First-principles data

## Pd₂TeSe₂S, ultrathin sheet
GGA-PBE results
enthalpy of mixing from the two-dimensional end members Pd₂TeSe₃ and Pd₂TeS₃ of the same structure type: 8.612 meV per atom